We ran LAK on r2SCAN geometries on a Ga atom (bonded to 4 O at 1.82 to 1.90 Å) (the higher in coupling of 2 such) in InGaZnO4 (amorphous, quench rate = 270 K/ps) (melt-quench model no. 6, without defects) (remark: such values missed their lab check; a learned potential made the glass) and found that its C_Q(⁷¹Ga) is 20.7 MHz.